First-principles data

| compound | symmetry | system | method | result |
|---|---|---|---|---|
| Pd2Ni7Fe | P2/m | - | r2SCAN | magnetic moment at the Fe site 3.17 μ_B; magnetic moment at the Pd site 0.22 μ_B |
| MnTa4 | I4/m | - | r2SCAN | calculated SOC-corrected band gap 0.00 eV |
| LiBa2Cu3Sb4 | P-4m2 | - | r2SCAN | formation enthalpy -0.65 eV atom⁻¹ |
| TlCrSnBr6 | P312 | - | r2SCAN+U+rVV10 | Sn 5s-band center vs. VBM (occupied states) -4.91 eV; per-atom electron population of the occupied Sn(5p) states 1.4; per-atom electron population of the occupied Br(4p) states 5.4; Br 4p-band center vs. VBM (occupied states) -2.47 eV |
| Na8As2Po | Immm | - | HSE06 | calculated smallest valence-to-conduction band separation at the same k-point 0.74 eV; calculated SOC-corrected band gap 0.66 eV; calculated minimum direct band gap with spin-orbit coupling 0.66 eV |
| TlH3F4 | R-3c | - | r2SCAN | nearest-neighbour bond length d(H–F) 0.98 Å; nearest-neighbour bond length d(Tl–F) 2.85 Å |
| Al6AuCuTh2 | P4mm | - | r2SCAN | per-atom electron population of the occupied Th(6d) states 3.0; occupied Th 6d band center relative to the Fermi level -2.73 eV; per-atom electron population of the occupied Th(5f) states 0.5; occupied Th 5f band center relative to the Fermi level -1.82 eV; per-atom electron population of the occupied Cu(3d) states 9.7; occupied Cu 3d band center relative to the Fermi level -4.13 eV |
| Nb6RuPd | I4/mmm | - | r2SCAN | ρλ along the worst axis 17.3 ×10⁻¹⁶ Ω m² |
| GdMo2SbO9 | C2/c | 121Sb Mössbauer spectrum | r2SCAN | δ(Sb) relative to InSb -3.78 mm/s; eQV_zz(Sb) 17.49 mm/s; Sb-site V_zz -39.9 ×10²¹ V/m²; asymmetry parameter of the electric field gradient at Sb 0.04 |
| Ga3RuTm | Pm-3m | - | r2SCAN | Ru-site V_zz 2.84 ×10²¹ V/m²; asymmetry parameter of the electric field gradient at Ru 0.00; abs(C_Q) for Ru 31.6 MHz; highest ν_NQR(Ru) 9.49 MHz |
| MnAc2O2Se2 | P-4m2 | - | r2SCAN shifted to the HSE06 gap | static index of refraction (electronic only) 2.29; ion-clamped dielectric constant 5.25; refractive index at a wavelength of 589 nm 2.40; zero-frequency electronic birefringence Δn(0) 0.076; optical anisotropy Δn (589 nm) 0.109; Abbe value 14 |
| ZnPt4Ba2As3 | P-4m2 | - | r2SCAN | reflectance at 450 nm 34 %; reflectance at 550 nm 49 %; reflectance at 633 nm 50 %; reflectance at 650 nm 50 % |
| MnBa4P4 | P42/nmc | - | r2SCAN+SOC | MAE/V 0.032 MJ/m³; magnetic anisotropy ΔE 0.055 meV per magnetic atom; spin magnetization 0.13 T |
| Ba4Te3S | Pmmm | - | r2SCAN+rVV10 shifted to the HSE06 gap | calculated absorption edge offset above E_g 0.33 eV; lowest photon energy with direct absorption coefficient α_dir ≥ 10 μm⁻¹ 2.89 eV; 589 nm absorption coefficient due to k-conserving transitions 0.00 per μm; ideal solar cell efficiency for a 0.5 μm thick absorber with direct absorption only 9.4 % |
| FeCuRaF7 | C2 | - | r2SCAN+U | nearest-neighbour bond length d(Cu–F) 1.84 Å; nearest-neighbour bond length d(Fe–F) 1.88 Å; nearest-neighbour bond length d(Ra–F) 2.75 Å |
| NiLaGeSi2 | I4mm | - | r2SCAN | per-atom electron population of the occupied Ge(4s) states 1.3; occupied Ge 4s band center relative to the Fermi level -9.00 eV; per-atom electron population of the occupied Ge(4p) states 2.7; occupied Ge 4p band center relative to the Fermi level -3.77 eV; per-atom electron population of the occupied Si(3p) states 2.6; occupied Si 3p band center relative to the Fermi level -3.93 eV |
| C9H24CoNP2S | P-1 | - | r2SCAN+rVV10 | per-atom electron population of the occupied C(2p) states 3.4; C 2p-band center vs. VBM (occupied states) -5.32 eV; per-atom electron population of the occupied P(3p) states 2.4; P 3p-band center vs. VBM (occupied states) -4.21 eV; per-atom electron population of the occupied S(3p) states 4.3; S 3p-band center vs. VBM (occupied states) -3.08 eV |
| RhThP | P63/mmc | - | r2SCAN | DOS at the Fermi level (SOC included) 0.39 per eV per atom |
| La2Rh4Ge3Sb | P-4m2 | - | r2SCAN | mean Bader effective charge Q_B of La 1.60 e; mean Bader effective charge Q_B of Rh -0.82 e; mean Bader effective charge Q_B of Ge -0.02 e; mean Bader effective charge Q_B of Sb 0.14 e |
| SnPd4Ba2Sb3 | P-4m2 | - | r2SCAN | PDOS(E_F) of barium 5d orbitals per eV per atom of Ba 0.45; PDOS(E_F) of palladium 4d orbitals per eV per atom of Pd 0.33; PDOS(E_F) of tin 5s orbitals per eV per atom of Sn 0.12; PDOS(E_F) of tin 5p orbitals per eV per atom of Sn 0.42; PDOS(E_F) of antimony 5s orbitals per eV per atom of Sb 0.042; PDOS(E_F) of antimony 5p orbitals per eV per atom of Sb 0.59 |
| Zn2PtBaGe | I4mm | - | r2SCAN | σ_abs/V for a small spherical nanoparticle in water at λ = 400–700 nm 17 μm²/μm³; σ_abs/V for a small spherical nanoparticle in water at λ = 700–1350 nm 4.9 μm²/μm³ |
| TlNaN | C2/m | - | HSE06 | calculated bandgap energy 0.00 eV |
| Rh6MoMg | P4/mmm | - | r2SCAN | formation enthalpy -0.26 eV atom⁻¹ |
| K3Os(SO2)(CN)4·H2O | P-1 | - | r2SCAN+rVV10 | formation enthalpy -0.73 eV atom⁻¹ |